At the DFT-PBEsol level, RuMo3Si8 in Cmmm shows a maximum first-shell Si–neighbour separation r_max of 2.588 Å.
At the DFT-PBEsol level, SnSi3O8 in Pmmm (biaxial ε_∥ = +2%, (001) plane) shows a maximum first-shell Si–neighbour separation r_max of 1.946 Å and a (001) out-of-plane strain of -0.485 %.
At the DFT-PBEsol level, HfSiO4 in Cmmm (at 1.5 GPa) shows a maximum first-shell Si–neighbour separation r_max of 1.873 Å and a (V − V_0)/V_0 of -0.572 %.
According to DFT-r2SCAN, Zr2TiPtSi4 in Pm (biaxial ε_∥ = +1%, (100) plane) has a maximum first-shell Si–neighbour separation r_max of 3.023 Å and a (100) out-of-plane strain of -0.872 %.
At the DFT-PBEsol level, Ge2Si5C in Pmm2 shows a maximum first-shell Si–neighbour separation r_max of 2.419 Å.
According to DFT-PBE, GeSi2N4 in P21/m (+1.6% uniaxial strain along [001]) has a maximum first-shell Si–neighbour separation r_max of 1.766 Å and a mean strain normal to the load axis of -0.445 %.
At the DFT (LDA) level, ZrTiSi4 in Amm2 shows a maximum first-shell Si–neighbour separation r_max of 3.064 Å.
At the DFT-r2SCAN level, PtPdSi2 in Pmc21 (+1.2% biaxial strain in the (010) plane) shows a maximum first-shell Si–neighbour separation r_max of 2.859 Å and a (010) out-of-plane strain of -1.135 %.
According to DFT-PBEsol, Sn2GeSiO8 in Cmmm (-2% axial strain in the [010] direction) has a maximum first-shell Si–neighbour separation r_max of 1.841 Å and a mean strain normal to the load axis of 0.190 %.
At the DFT-PBEsol level, PdNiSi2 in P21 (-2.25% axial strain in the [001] direction) shows a maximum first-shell Si–neighbour separation r_max of 3.065 Å.
According to DFT-PBE, Ta2VSi6 in C222 (biaxial ε_∥ = -3%, (001) plane) has a maximum first-shell Si–neighbour separation r_max of 2.757 Å and a (001) out-of-plane strain of 1.254 %.
According to DFT-r2SCAN, GeSi3C3Sn in Cm (biaxial ε_∥ = +1.5%, (001) plane) has a maximum first-shell Si–neighbour separation r_max of 1.990 Å and a (001) out-of-plane strain of -0.870 %.